Simulation summary

Formula, Symmetry, System, Functional, Remark, Result
α-quartz GeO2, P3121, "hafnium on the germanium site, charge +1, spin 1/2, about C1 symmetry, nucleus: O with 1 Ge at 1.85 Å and 1 Hf at 2.11 Å, with the most spin", DD-PBE0 on HSE06 geometries, -, isotropic ¹⁷O hyperfine coupling a -55.5 MHz; axial ¹⁷O hyperfine coupling b (A∥ = a + 2b) -134 MHz; quadrupole coupling eQVzz/h of ¹⁷O -14.7 MHz; net spin on the atom (in its Voronoi cell) 0.917 electrons
corundum (Al2O3), -, "complex formed by fluorine on the oxygen site and nitrogen on the oxygen site, charge -1, spin 1/2, about C1 symmetry, nucleus: O with 4 Al at 1.86 to 1.90 Å, 1.87 Å from the atom with the most spin", HSE, this charge is never the stable one, isotropic ¹⁷O hyperfine coupling a -108 MHz; axial ¹⁷O hyperfine coupling b (A∥ = a + 2b) -6.68 MHz; net spin on the atom (in its Voronoi cell) 0.061 electrons; net s spin on the atom (in its PAW sphere) 0.011 electrons; net p spin on the atom (in its PAW sphere) 0.029 electrons
monoclinic HfO2, -, "complex formed by sulfur on the oxygen site and titanium on the hafnium site, charge -1, spin 1/2, on the O site with 3 Hf at a mean 2.08 Å, about C1 symmetry, nucleus: O with 1 Ti at 2.12 Å and 3 Hf at 2.14 to 2.25 Å, 2.12 Å from the atom with the most spin", r2SCAN on HSE06 geometries, in a test radical the isotropic part was over 25% off the all-electron value, isotropic ¹⁷O hyperfine coupling a -0.63 MHz; axial ¹⁷O hyperfine coupling b (A∥ = a + 2b) -2.02 MHz
ordered Hf0.5Zr0.5O2, Pc, "complex formed by strontium on the hafnium site and yttrium on the hafnium site, polar orthorhombic phase, Hf and Zr in alternate (001) planes, charge 0, spin 1/2, about C1 symmetry, nucleus: O with 2 Zr at 2.07 to 2.26 Å, 1 Hf at 2.15 Å and 1 O at 2.30 Å, 2.3 Å from the atom with the most spin", PBEsol on HSE06 geometries, "a lower, rearranged state exists", isotropic ¹⁷O hyperfine coupling a -28.4 MHz; axial ¹⁷O hyperfine coupling b (A∥ = a + 2b) -44.5 MHz; quadrupole coupling eQVzz/h of ¹⁷O -3.98 MHz; net spin on the atom (in its Voronoi cell) 0.286 electrons
rutile TiO2, P42/mnm, "Tc on Ti's site, charge -2, spin 3/2, about Cs symmetry, nucleus: O with 2 Ti at 1.93 to 1.95 Å and 1 Tc at 2.00 Å, 2.0 Å from the atom with the most spin", r2SCAN on HSE06 geometries, this charge is never the stable one; in a test radical the isotropic part was over 25% off the all-electron value, isotropic ¹⁷O hyperfine coupling a -1.86 MHz; axial ¹⁷O hyperfine coupling b (A∥ = a + 2b) 1.27 MHz
A-La2O3, -, "manganese on the lanthanum site, charge +2, spin 1, about C3v symmetry, nucleus: O with 1 Mn at 1.68 Å and 3 La at 2.72 to 2.85 Å, 1.68 Å from the atom with the most spin, mean of 3 alike", r2SCAN on HSE06 geometries, in a test radical the isotropic part was over 25% off the all-electron value, isotropic ¹⁷O hyperfine coupling a -5.64 MHz; axial ¹⁷O hyperfine coupling b (A∥ = a + 2b) -9.39 MHz
alpha-quartz SiO2, P3221, "complex formed by sulfur on the oxygen site and tin on the silicon site, charge -1, spin 1/2, about C1 symmetry, nucleus: O with 1 Si at 1.57 Å and 1 Sn at 2.00 Å, 2.0 Å from the atom with the most spin", r2SCAN on HSE06 geometries, in a test radical the isotropic part was over 25% off the all-electron value, isotropic ¹⁷O hyperfine coupling a -16.0 MHz; axial ¹⁷O hyperfine coupling b (A∥ = a + 2b) -1.52 MHz
monoclinic ZrO2, P21/c, "osmium on the zirconium site, charge +3, spin 1/2, about C1 symmetry, nucleus: O with 1 Os at 1.94 Å and 3 Zr at 2.28 to 2.49 Å, 1.94 Å from the atom with the most spin", DD-PBE0 on HSE06 geometries, -, isotropic ¹⁷O hyperfine coupling a -5.58 MHz; axial ¹⁷O hyperfine coupling b (A∥ = a + 2b) -16.0 MHz; quadrupole coupling eQVzz/h of ¹⁷O -6.68 MHz; net spin on the atom (in its Voronoi cell) 0.083 electrons
cubic Y2O3, Ia-3, "complex formed by germanium on the yttrium site and hydrogen in an interstitial position, charge -1, spin 1/2, on the Y site with 6 O at a mean 2.28 Å, about C1 symmetry, nucleus: O with 3 Y at 2.19 to 2.21 Å, 3.01 Å from the atom with the most spin", r2SCAN on HSE06 geometries, this charge is never the stable one; in a test radical the isotropic part was over 25% off the all-electron value, isotropic ¹⁷O hyperfine coupling a -8.48 MHz; axial ¹⁷O hyperfine coupling b (A∥ = a + 2b) -2.64 MHz
MgO, -, "complex formed by gallium on the magnesium site and titanium on the magnesium site, charge 0, spin 1/2, about C2v symmetry, nucleus: O with 1 Ga at 2.08 Å and 5 Mg at 2.12 to 2.15 Å, 4.35 Å from the atom with the most spin, mean of 2 alike", DD-PBE0 on HSE06 geometries, this charge is never the stable one, isotropic ¹⁷O hyperfine coupling a 18.4 MHz; axial ¹⁷O hyperfine coupling b (A∥ = a + 2b) 2.01 MHz; quadrupole coupling eQVzz/h of ¹⁷O -1.91 MHz; net spin on the atom (in its Voronoi cell) -0.014 electrons
HfSiO4, I41/amd, "complex formed by aluminum on the silicon site and a silicon-on-hafnium antisite defect, charge -2, spin 1/2, about C1 symmetry, nucleus: O with 1 Si at 1.60 Å and 1 Hf at 2.14 Å, 2.42 Å from the atom with the most spin", PBEsol on HSE06 geometries, -, isotropic ¹⁷O hyperfine coupling a -87.2 MHz; axial ¹⁷O hyperfine coupling b (A∥ = a + 2b) -7.49 MHz; quadrupole coupling eQVzz/h of ¹⁷O 2.48 MHz; net spin on the atom (in its Voronoi cell) 0.066 electrons
beta-Ga2O3, -, "complex formed by lithium on the gallium site and an oxygen vacancy defect, charge +1, spin 1/2, on the Ga site with 4 O at a mean 1.84 Å and the O site with 3 Ga at a mean 1.91 Å, about C1 symmetry, nucleus: O with 3 Ga at 1.86 to 2.01 Å, 2.53 Å from the atom with the most spin", r2SCAN on HSE06 geometries, in a test radical the isotropic part was over 25% off the all-electron value, isotropic ¹⁷O hyperfine coupling a -38.0 MHz; axial ¹⁷O hyperfine coupling b (A∥ = a + 2b) -28.2 MHz